DFT results

compound & symmetry & system & experimental value & theory & remark & result \\
\hline
Ti$_{2}$VWSi$_{8}$ & C222 & under biaxial strain of -3% in the (001) plane & - & r2SCAN & doubtful & energy relative to the unstrained cell 35.55 meV/atom \\
CsMgBiH$_{6}$ & P3m1 & - & - & SevenNet-0 (machine-learned potential) & - & lowest optical phonon at the zone centre (negative if imaginary) -239.6 cm⁻¹ \\
2H-AlN & - & under biaxial strain of -0.8% in the (0001) plane & - & AM05 & - & lowest optical phonon at the zone centre (negative if imaginary) 231.5 cm⁻¹ \\
MnCrGa2 & Fm-3m & - & - & PBE & - & calculated band gap 0.00 eV \\
BeY$_{3}$PS$_{4}$ & P-43m & under biaxial strain of -1.5% in the (001) plane & - & PET-MAD-S 1.6 (machine-learned potential) & - & volume 22.5 Å³ per atom \\
HfZrO4 & P-4m2 & -0.8% uniaxial strain along [110] & - & HSE06@PBE & - & calculated smallest direct gap 6.382 eV \\
Ta$_{4}$Ge$_{3}$C & Pm & - & - & PET-OMAD-S (machine-learned potential) & without LO-TO splitting & top optical phonon 626 cm⁻¹ \\
Sr$_{2}$Co$_{2}$O$_{5}$ & P4/mmm & spin-polarized, FM & - & PBE & - & lattice constant a 5.539 Å; lattice constant c 3.686 Å; density 5.478 g/cm³; mean distance to the nearest neighbour 2.025 Å \\
RuCoSi$_{4}$ & R-3m & at p = 1.5 GPa & - & PBEsol & - & volume 13.5 Å³ per atom \\
NiAs-type CrTe & P63/mmc & - & saturation moment per atom = 1.25 μB & WC & - & net moment 1.96 μB per atom \\
NiSi & Pmmn & [010] axis strained uniaxially by +2.4% & - & r2SCAN & - & lowest optical phonon at the zone centre (negative if imaginary) 178.9 cm⁻¹ \\
Pb$_{2}$TiSnO$_{6}$ & Pmm2 & - & - & r2SCAN & doubtful: it includes the strain energy of another functional's geometry & energy of formation -2.09 eV per atom \\
WCo$_{2}$Ni$_{2}$Si$_{7}$ & R3m & under biaxial strain of -0.5% in the (0001) plane & - & SevenNet-l3i5 (machine-learned potential) & - & volume 13.3 Å³ per atom \\
TaRu2Al & P4/mmm & +0.75% uniaxial strain along [100] & - & PET-OMAD-S (machine-learned potential) & - & energy relative to the unstrained cell 0.759 meV/atom; uniaxial stress, positive in tension 2.303 GPa \\
ordered Ba$_{0.5}$Ca$_{0.5}$MnBi$_{2}$ & P4mm & - & - & PBEsol & not the ground state & volume 28.4 Å³ per atom \\
ordered W$_{0.5}$Mo$_{0.5}$Se$_{0.25}$Te$_{1.75}$ & P3m1 & - & - & optB88-vdW & - & energy of formation -0.13 eV per atom \\
SrNi$_{2}$Ga$_{2}$O$_{7}$ & C2/c & - & - & PBE+U & - & largest spin moment on one atom 2.060 μB \\
Cs$_{5}$Sr$_{2}$As$_{3}$ & I4/mmm & under biaxial strain of +0.75% in the (100) plane & - & WC & - & energy relative to the unstrained cell 0.383 meV/atom; mean in-plane stress, positive in tension 0.200 GPa \\
HfWO$_{5}$ & I4mm & at p = 8 GPa & - & PBE & - & volume 18.4 Å³ per atom \\
B$_{6}$P & R-3m & - & - & PBE & without LO-TO splitting & top optical phonon 1042 cm⁻¹ \\
Ti5Nb & Pmmm & -1.2% biaxial strain in the (010) plane & - & optB88-vdW & - & density of states within about 0.2 eV of the Fermi level 1.700 states/eV per atom; energy relative to the unstrained cell 0.000 meV/atom; mean in-plane stress, positive in tension -0.471 GPa \\
ordered Hf$_{0.75}$Zr$_{0.25}$S$_{1.75}$Se$_{0.25}$ & Cm & [010] axis strained uniaxially by -1.2% & - & PBE+D3(BJ) & - & longest distance from Zr to its first shell of neighbours 2.673 Å; mean transverse strain 0.201 % \\
Ag3Cu4Al5 & Cmm2 & at 5 GPa & - & PBE & doubtful & density of states within about 0.4 eV of the Fermi level 0.273 states/eV per atom \\
AlBP$_{2}$ & R3m & - & - & PBE & - & density 2.560 g/cm³; mean distance to the nearest neighbour 2.089 Å; lattice constant a 3.536 Å; lattice constant c 17.92 Å; mean distance from the Al site to its 4 nearest neighbours 2.301 Å \\
ordered Hf$_{0.25}$Ti$_{0.25}$Zr$_{0.5}$O$_{2}$ & P-42m & [001] axis strained uniaxially by -1% & - & PBEsol & - & mean transverse strain 0.285 % \\
Mn2Te3 & R-3c & +1.6% biaxial strain in the (0001) plane, other dimensions held & - & WC & - & net moment 0.00 μB per atom \\
Cs$_{2}$TeBr$_{6}$ & Fm-3m & using the Cs$_{2}$TeI$_{6}$ cell parameters & - & HSE06 & - & calculated smallest direct gap 3.188 eV \\
TaV$_{4}$N$_{5}$ & R-3m & at p = 8 GPa & - & PBEsol & - & volume 8.7 Å³ per atom \\
ordered Si$_{0.375}$Ge$_{0.625}$ & P3m1 & - & - & GFN1-xTB (tight binding) & - & volume 23.3 Å³ per atom \\
CdI2-type MgI2 & P-3m1 & - & - & PBE+D4 & - & shear modulus (Hill average) 10.50 GPa; Young's modulus (Hill average) 26.30 GPa; elastic constant C11 49.57 GPa; elastic constant C12 13.99 GPa; elastic constant C13 6.36 GPa \\
Pb$_{3}$CdS$_{4}$ & R-3m & under biaxial strain of +3% in the (0001) plane & - & SevenNet-0 (machine-learned potential) & - & volume 26.0 Å³ per atom \\
SnGeSb2Te5 & Cm & +1% biaxial strain in the (010) plane & - & PBEsol & - & energy relative to the unstrained cell 1.619 meV/atom; mean in-plane stress, positive in tension 0.787 GPa \\